orthorhombic Ba$_{3}$Cr$_{2}$O$_{9}$Sb (Ama2, orthorhombic) by r2SCAN+U shifted to the HSE06 gap => RI (long-wavelength limit) 2.52, ε$_{∞}$ 6.37, index of refraction n for 589 nm light 1.87, optical birefringence (λ → ∞) 0.426, birefringence at a wavelength of 589 nm 0.640, direct optical absorption onset E$_{onset}$ at 1 μm⁻¹ 1.09 eV